DFT results

crystal, symmetry, case, theory, result, experiment
Cu(NO3)2, No. 61, -, r²SCAN+U+rVV10, density 3.08 g cm⁻³; signed distance to the hull of all other phases (positive above) -69 meV atom⁻¹, -
inverse spinel MnGa2O4, No. 91, -, r²SCAN+U, computed energy band gap 1.3 eV, -
AcScS3, Pnma, (100) surface, r²SCAN+rVV10, ionization energy 6.3 eV, -
BaSrScO3Cl, P-421m, La on Sr's site, "r²SCAN, against HSE06's band edges", donor depth below Ec 0.62 eV; energy separation between the deepest defect level and the nearest band edge 0.62 eV, -
Sr2Si3O8, No. 14, -, DFT-r2SCAN, density 3.43 g cm⁻³; signed distance to the hull of all other phases (positive above) 40 meV atom⁻¹; E_coh per atom 6.27 eV atom⁻¹, -
(103) CuAgAu2 surface, No. 123, -, DFT-r2SCAN, surface energy per unit area 1.1 J/m2, -
Hg2(SO4)F2, C2/c, -, HSE06+D3, computed energy band gap 2.7 eV, -
Ga16Sn7SiO40, Pmm2, -, r²SCANh, atomic volume 12 Å^3/atom, -
Y2ZnSe4, No. 186, -, DFT-HSE06, computed minimum direct energy gap 1.78 eV; computed energy gap including spin-orbit interaction 1.63 eV, -
α-PbO2, No. 60, -, DFT-r2SCAN, bulk modulus K 125 GPa, bulk modulus = 141 GPa (II)
KAgSc2O4, No. 164, -, r²SCAN+rVV10, atomic volume 14 Å^3/atom, -
Ag2BiNbO6, No. 146, -, DFT-r2SCAN, bulk modulus K 92 GPa, -
GeB2O4, No. 33, -, DFT-HSE06, computed energy band gap 4.8 eV, -
Ti2Re2Rh2AlSi2, No. 139, -, DFT-r2SCAN, bulk modulus K 232 GPa, -
V3Ni10Al, C2/m, (111) surface, DFT-r2SCAN, surface energy per unit area 2.4 J/m2, -
Cs3BiO, No. 144, -, r²SCAN+rVV10, rigidity modulus 7 GPa; Young modulus 17 GPa, -
Y2CI2, P-3m1, -, r²SCAN+rVV10, density 5.46 g cm⁻³; signed distance to the hull of all other phases (positive above) -7 meV atom⁻¹; E_coh per atom 5.07 eV atom⁻¹, -
TlCa2NbO6, No. 14, -, DFT-PBEsol, bulk modulus K 141 GPa, -
Rb8Al8O15(O2), P1, -, DFT-r2SCAN, ΔEf -2.7 eV atom⁻¹, -
(221) B2 FeSi surface, -, without spin polarization, DFT-r2SCAN, surface energy per unit area 2.4 J/m2, -
(211) pyrochlore Y2Hf2O7 surface, No. 227, against: InP, "band alignment (HSE06, as a correction to r²SCAN)", HSE06 CBO vs. InP 3.23 eV; hole barrier height Φh from InP (HSE06) 0.21 eV; limiting energy barrier from InP at the lowest-energy facet with the HSE06 hybrid functional 0.21 eV, -
Hf2GeN4, No. 227, -, DFT-PBEsol, atomic volume 12 Å^3/atom, -
InAl2As3, No. 119, -, r²SCAN+rVV10, atomic volume 24 Å^3/atom, -
VMn4Co14, P-1, interstitial H, DFT-r2SCAN, H binding energy (one added atom) -0.33 eV; relaxation volume Ω_rel of an interstitial hydrogen atom 3.0 Å³; M_tot(host cell + one H atom) − M_tot(host cell) 0.79 μ_B; decrease in total magnetic moment on adding one H atom -0.79 μ_B, -